{"compound": "TiMoSe4", "space_group": "P-6m2", "system": "Ta substituting for Mo, 1 in 4", "method": "DFT-LDA", "DOS within ~0.4 eV of EF [states/eV per atom]": 0.467}
{"compound": "Pt₂Co₃Ni₃", "space_group": "C2/m", "method": "DFT-LDA", "DOS within ~0.4 eV of EF [states/eV per atom]": 1.333, "spin polarisation in the vicinity of the Fermi level [%]": -61.40, "largest atomic spin magnetic moment [μ_B]": 1.652}
{"compound": "TiMoN", "space_group": "C2/c", "method": "DFT (PBE)", "DOS within ~0.4 eV of EF [states/eV per atom]": 0.577}
{"compound": "LaPt₅", "space_group": "P6/mmm", "system": "substitutional Cu impurity at the Pt site (CuPt) (6-fold site), 10% Cu", "method": "PW91", "DOS within ~0.4 eV of EF [states/eV per atom]": 0.667}
{"compound": "TiMoS₄", "space_group": "P6̄m2", "system": "substitutional Sc impurity at the Ti site (ScTi), 1 in 4", "method": "PBE+D3(BJ)", "DOS within ~0.4 eV of EF [states/eV per atom]": 0.173}
{"compound": "Fe2CoNi", "space_group": "P4/mmm", "system": "Ga substituting for Co, 12.5% Ga", "method": "r2SCAN meta-GGA", "DOS within ~0.4 eV of EF [states/eV per atom]": 0.760, "spin polarisation in the vicinity of the Fermi level [%]": -63.58, "net spin magnetisation per cell [μ_B]": 59.99, "largest atomic spin magnetic moment [μ_B]": 2.801}
{"compound": "L12 Ni₃Pt", "space_group": "Pm3̄m", "method": "AM05", "DOS within ~0.4 eV of EF [states/eV per atom]": 1.464, "spin polarisation in the vicinity of the Fermi level [%]": -56.66, "largest atomic spin magnetic moment [μ_B]": 0.753}
{"compound": "W₃Cr₂MoN₆", "space_group": "R3", "method": "DFT (PBEsol)", "DOS within ~0.4 eV of EF [states/eV per atom]": 0.620}